Computed values

r2SCAN+rVV10//rev-vdW-DF2 predicts that CH(ads) on (Al,Co)-terminated CoAl(110) with CO(ads) already present at 4.4 nm⁻² (surface cell area 0.91 nm²) (remark: the same calculation in rev-vdW-DF2 missed its lab check on clean surfaces; the slab's lower magnetic state isn't used) has an E_form using CH4 gas and H2 gas as references of 1.07 eV and an adsorption energy difference from the bare surface (positive if weaker) of 0.18 eV.
DFT-HSE06 gives As on Si's site near the interface of SiO2 on Si0.75Ge0.25(001) strained to Si (1.2 Å into the amorphous SiO2 from interface 1, at a site bonded to 4 O, Fermi level at the VBM of Si0.75Ge0.25, against grey As and Si) (remark: one site in one model; includes a wider rearrangement of the stack; the defect moves or rebonds away from this site; not checked against measurements) a formation energy (q = -1) of 5.82 eV.
RPBE//rev-vdW-DF2 gives atomic H adsorbed on Si-terminated NbSi2(10-12) precovered with 7.8 CH3O per nm² (1.53 nm² cell) (remark: the same calculation in rev-vdW-DF2 missed its lab check on clean surfaces; the surface itself rearranges) an energy of formation from H2(g) of 0.04 eV and an adsorption energy difference from the bare surface (positive if weaker) of 0.35 eV.
HISS gives interstitial H near the interface of Si3N4 on the polar faces of GaN (2.7 Å into the amorphous Si3N4 from interface 1, the Ga face, (0001), of GaN against Si3N4, bonded to 1 N at charge +2, bonded to 1 Si at charge -1, Fermi level at the VBM of GaN, against H2 molecules) (remark: one site in one model; the defect moves or rebonds away from this site; not checked against measurements) a formation energy (q = +2) of -3.29 eV and a formation energy (q = +1) of -2.96 eV.
r2SCAN+rVV10//rev-vdW-DF2 gives SiH2CH3 adsorbed on Si-terminated tetragonal MoSi2(112) precovered with 12.1 O per nm² (1.24 nm² cell) (remark: the same calculation in rev-vdW-DF2 missed its lab check on clean surfaces; the surface itself rearranges; the layer has a lower arrangement that the search missed; may include a further rebuilding of the surface) a ΔEf (vs. CH4(g), SiH4(g), H2(g)) of 0.08 eV and an adsorption energy difference from the bare surface (positive if weaker) of 0.75 eV.
RPBE//rev-vdW-DF2 gives SiF3 adsorbed on the Si-terminated HfSi(210) surface (b < c < a) (remark: the same calculation in rev-vdW-DF2 missed its lab check) a ΔEf (vs. HF(g), SiH4(g), H2(g)) of -3.72 eV.
DFT-r2SCAN gives interstitial O atom in the vicinity of the a-Al2O3/a-SiO2 interface (in a-Al2O3 2.7 Å from interface 1, nearest neighbours 1 Al + 1 Si when q = 0, 3 Al when q = -2, EF set at the a-Al2O3 valence-band edge, reference O2 molecules) (remark: one site in one model; includes a wider rearrangement of the stack; not converged with the cell's size; not checked against measurements) a formation energy (q = -2) of 1.84 eV.
RPBE//rev-vdW-DF2 predicts that CH2CHCH2 adsorbed on Si-terminated IrSi(011) (axes b < a < c) with 15.3 Si per nm² adsorbed beforehand (surface cell area 1.57 nm²) (remark: the same calculation in rev-vdW-DF2 missed its lab check on clean surfaces; the surface itself rearranges; an adsorbed state may be short-lived; the layer is metastable) has an E_form using CH4 gas and H2 gas as references of 2.83 eV and an adsorption energy difference from the bare surface (positive if weaker) of -0.09 eV.
HISS predicts that N on O's site near the interface of amorphous Al2O3 on amorphous InGa3Zn2O8 (0.7 Å into the amorphous Al2O3 from interface 1, at a site bonded to 3 Al, Fermi level at the VBM of amorphous InGa3Zn2O8, against N2 molecules and O2 molecules) (remark: one site in one model; includes a wider rearrangement of the stack; its depth differs with its charge; not checked against measurements) has a formation energy (q = +3) of -0.05 eV.
DFT-r2SCAN gives interstitial H near SiO2-covered polar faces of GaN (1.2 Å into the GaN from interface 1, the Ga face, (0001), of GaN against SiO2, bonded to 1 N at charge +1, bonded to 1 Ga at charge -1, Fermi level at the VBM of GaN, against H2 molecules) (remark: one site in one model; its depth differs with its charge; not checked against measurements) a formation energy (q = -1) of 1.82 eV.
optB88-vdW//rev-vdW-DF2 gives Al(N(CH3)2)Cl adsorbed on Al/Cu-terminated θ-CuAl2(101) (remark: the same calculation in rev-vdW-DF2 missed its lab check) a reaction energy of formation from solid aluminum and the gases CH4, NH3, HCl and H2 of -1.19 eV.
DFT-HSE06 predicts that interstitial-type H defect near the interface of an orthorhombic HfO2(100) layer on non-crystalline SiO2 (3.5 Å into the orthorhombic HfO2 from interface 1, bonded to 1 O at charge +1, bonded to 3 Hf at charge -1, Fermi level at the VBM of orthorhombic HfO2, against H2 molecules) (remark: one site in one model; not checked against measurements) has a formation energy (q = +1) of -2.66 eV and a formation energy (q = -1) of 5.28 eV.
DFT-r2SCAN predicts that O_i in the interfacial region of HfO2 on Si(001) (8.0 Å into the Si from interface 2, the lower (001) face of Si against HfO2, bonded to 2 Si at charge 0, Fermi level at the VBM of Si, against O2 molecules) (remark: one site in one model; not converged with the cell's size; not checked against measurements) has a formation energy (q = 0) of -2.93 eV.
DFT-HSE06 gives an As vacancy near the interface of pseudomorphic In0.5Al0.5As on In0.5Ga0.5As(001) (0.7 Å into the In0.5Ga0.5As from interface 1, at a site bonded to 1 Al + 1 Ga + 2 In, Fermi level at the VBM of In0.5Ga0.5As, against grey As) (remark: one site in one model; not checked against measurements) a formation energy (q = +3) of 2.95 eV, a formation energy (q = +2) of 2.93 eV, a formation energy (q = +1) of 2.35 eV, a formation energy (q = 0) of 3.12 eV, a formation energy (q = -1) of 3.83 eV and a formation energy (q = -2) of 5.01 eV.
HISS predicts that an O vacancy near the interface of amorphous La2O3 on amorphous HfO2 (1.3 Å into the amorphous HfO2 from interface 1, at a site bonded to 3 Hf + 1 La, Fermi level at the VBM of amorphous La2O3, against O2 molecules) (remark: one site in one model; a nearby site is lower; a lower state of another sort isn't counted; includes a wider rearrangement of the stack; not checked against measurements) has a formation energy (q = +1) of 2.87 eV.
RPBE//rev-vdW-DF2 gives atomic H adsorbed on Al/Ir-terminated IrAl(110) precovered with 7.8 H per nm² (1.02 nm² cell) (remark: the same calculation in rev-vdW-DF2 missed its lab check on clean surfaces) an energy of formation from H2(g) of -0.41 eV and an adsorption energy difference from the bare surface (positive if weaker) of 0.10 eV.